ScMo6S8 (R-3): theory against experiment

Band gap. Calculations give 0.00 eV with DFT (r2SCAN) and 0.00 eV with r2SCAN+rVV10. In the lab it is 0 eV (Chevrel phase, a metal, no gap).